Crystal & Space group & Case & Method & Remark & Result \\
\hline
beta-Si$_3$N$_4$ & - & Ge substitutional on Si complexed with the N vacancy, N site with 3 Si ligands, mean bond length 1.74 Å, net spin moment 1 μB when the charge is -2 and 0 μB when it is -3, metastable geometry at charge -3 & DD-r2SCAN & such values missed their lab check & E$_{em}$ for electron capture at q = -2 (vertical, if radiative) 0.40 eV; vertical excitation energy from the defect level to the CBM, initial charge state -3 2.52 eV; classical (Franck-Condon) emission energy for radiative hole capture at charge -3 4.43 eV; vertical optical ionization energy, hole to the valence band, initial charge state -2 6.56 eV \\
baddeleyite-type HfO$_2$ & - & P substitutional on O, O site with 3 Hf ligands, mean bond length 2.08 Å, net spin moment 0 μB when the charge is +5 and 1 μB when it is +4, metastable geometry at charge +4 & HSE06 & it has rearranged away from the named sites; one charge is never the lowest (negative U); such energies were too low in their lab check & E$_{em}$ for electron capture at q = +5 (vertical, if radiative) 1.33 eV; vertical excitation energy from the defect level to the CBM, initial charge state +4 5.16 eV \\
Si & - & substitutional Se complexed with O in an interstitial position, spin state with total moment 0 μB for defect charge +2 and 1 μB for defect charge +1 & HSE06 & such energies were too low in their lab check & E$_{em}$ for electron capture at q = +2 (vertical, if radiative) 0.50 eV; vertical excitation energy from the defect level to the CBM, initial charge state +1 0.59 eV; classical (Franck-Condon) emission energy for radiative hole capture at charge +1 0.55 eV; vertical optical ionization energy, hole to the valence band, initial charge state +2 0.64 eV \\
alpha-quartz SiO$_2$ & - & Pt in an interstitial position, spin-polarized, total moment 1 μB at charge state -1 and 0 μB at charge state -2, not the lowest-energy structure but a metastable one at charge state -2 & DD-r2SCAN & one charge is never the lowest (negative U); such values missed their lab check & E$_{em}$ for electron capture at q = -1 (vertical, if radiative) 0.40 eV; vertical excitation energy from the defect level to the CBM, initial charge state -2 3.88 eV; classical (Franck-Condon) emission energy for radiative hole capture at charge -2 6.70 eV; vertical optical ionization energy, hole to the valence band, initial charge state -1 10.18 eV \\
InGaZnO$_4$ & P2/m, no. 10 & Al substitutional on Zn complexed with the O vacancy, with an ordered cation distribution, O site with local environment 2 Ga + 2 Zn, mean neighbour distance 2.03 Å, net spin moment 1 μB when the charge is +2 and 0 μB when it is +1, in a metastable geometry when it is +2 & HSE06 & one charge is never the lowest (negative U); the pair isn't bound at some charges; such energies were too low in their lab check & E$_{em}$ for electron capture at q = +2 (vertical, if radiative) 0.28 eV; vertical excitation energy from the defect level to the CBM, initial charge state +1 2.72 eV; classical (Franck-Condon) emission energy for radiative hole capture at charge +1 0.30 eV; vertical optical ionization energy, hole to the valence band, initial charge state +2 2.74 eV \\
monoclinic ZrO2 & P21/c & S on O's site, on the O site with 3 Zr neighbours at a mean 2.09 Å, net spin 0 μB at charge +2 and 1 μB at charge +1 & HISS & it has rearranged away from the named sites; a lower electronic state was found; one charge is never the lowest (negative U); the host also self-traps holes; such values missed their lab check & classical (Franck-Condon) emission energy for radiative hole capture at charge +1 0.57 eV; vertical optical ionization energy, hole to the valence band, initial charge state +2 5.49 eV \\
monoclinic Ga$_2$O$_3$ & - & Mg substitutional on Ga, on Ga bonded to 6 O at 2.00 Å on average, magnetization 1 μB per cell at charge 0 and 0 μB per cell at charge -1 & HISS & this level is far from its measurements; such values missed their lab check & E$_{em}$ for electron capture at q = 0 (vertical, if radiative) 2.42 eV; vertical excitation energy from the defect level to the CBM, initial charge state -1 5.33 eV \\
4H-SiC & P6$_3$mc, no. 186 & Si vacancy complexed with the Si vacancy, hh configuration (hexagonal Si site + hexagonal Si site), total magnetic moment 6 μB for q = -2 and 5 μB for q = -3, metastable configuration for q = -2 & HISS & the same atoms are lower as another defect; the spin is unsure; the pair isn't bound at some charges; such values missed their lab check & E$_{em}$ for electron capture at q = -2 (vertical, if radiative) 0.90 eV; vertical excitation energy from the defect level to the CBM, initial charge state -3 1.59 eV; classical (Franck-Condon) emission energy for radiative hole capture at charge -3 2.09 eV; vertical optical ionization energy, hole to the valence band, initial charge state -2 2.79 eV \\
α-Al$_2$O$_3$ & - & Rh in an interstitial position, spin-polarized, total moment 0 μB at charge state +3 and 1 μB at charge state +2, not the lowest-energy structure but a metastable one at charge state +3 & r2SCAN & such energies were too low in their lab check & E$_{em}$ for electron capture at q = +3 (vertical, if radiative) 3.03 eV; vertical excitation energy from the defect level to the CBM, initial charge state +2 6.16 eV; classical (Franck-Condon) emission energy for radiative hole capture at charge +2 0.99 eV; vertical optical ionization energy, hole to the valence band, initial charge state +3 4.12 eV \\
GaN & - & Ir in an interstitial position, spin-polarized, total moment 0 μB at charge state +3 and 1 μB at charge state +2, not the lowest-energy structure but a metastable one at charge state +2 & DD-r2SCAN & one charge is never the lowest (negative U); such values missed their lab check & E$_{em}$ for electron capture at q = +3 (vertical, if radiative) 0.84 eV; vertical excitation energy from the defect level to the CBM, initial charge state +2 3.00 eV; classical (Franck-Condon) emission energy for radiative hole capture at charge +2 0.69 eV; vertical optical ionization energy, hole to the valence band, initial charge state +3 2.85 eV \\
Ge & - & substitutional Ni, spin state with total moment 2 μB for defect charge 0 and 1 μB for defect charge -1 & r2SCAN & the spin is unsure; such energies were too low in their lab check & E$_{em}$ for electron capture at q = 0 (vertical, if radiative) 0.28 eV; vertical optical ionization energy, hole to the valence band, initial charge state 0 0.16 eV \\
ordered Hf$_{0.5}$Zr$_{0.5}$O$_2$ & Pc, no. 7 & Co substitutional on Hf, spin state with total moment 4 μB for defect charge -1 and 3 μB for defect charge -2 & DD-r2SCAN & the host also self-traps holes; such values missed their lab check & classical (Franck-Condon) emission energy for radiative hole capture at charge -2 1.27 eV; vertical optical ionization energy, hole to the valence band, initial charge state -1 3.50 eV \\